Ba2SnO4, (001) film, about 13 Å thick, with Pb for the outermost Ba | WC | ionization potential: 5.18 eV
ordered W0.5Mo0.5N (P3m1), Ti_{Mo}, 1 in 9 | PBE (remark: doubtful: it includes the strain energy of another functional's geometry) | substitution energy: -2.02 eV